Crystal & Case & Functional & Remark & σ_surf along the 6.20 Å cell vector (tension-positive convention) [N/m] & Surface stress perpendicular to the 6.20 Å cell edge (tensile positive) [N/m] & Surface shear stress magnitude along the 6.20 Å cell vector [N/m] \\
\hline
free-standing wurtzite (P6_3mc) AlN(10-10) slab with 6 cation layers & 2×1 lateral supercell (A = 31 Å²), top and bottom surfaces each carrying 2 HF & r2SCAN+rVV10 & not checked against measurements & -0.52 & -0.84 & 0.00 \\